Computed values

Q: What does r2SCAN ΔSCF on r2SCAN+rVV10 geometries give for a Hf atom (in C6H17HfN2O; bonded to 2 N and O, and to 3 O of the surface) of the adsorbed product of the step O-Hf(NEtMe)3* + H2O → O-Hf(NEtMe)2(OH)* + HNEtMe (earlier: Hf(NEtMe)4 binds at O-H and loses NEtMe as HNEtMe) on hydroxylated monoclinic HfO2(001) surface (7.6 bridging OH/nm²) (at a coverage of 0.95/nm²) (remark: its lab check passed, but had no case like this; the product may have lower forms; less sure for a transition metal in a compound)?
A: The Hf 4f7/2 chemical shift referenced to the substrate's own Hf 4f7/2 line is -0.57 eV, the initial-state Hf 4f7/2 chemical shift referenced to the substrate signal is -0.68 eV and the Hf 4f7/2 final-state shift vs. the substrate line is 0.11 eV.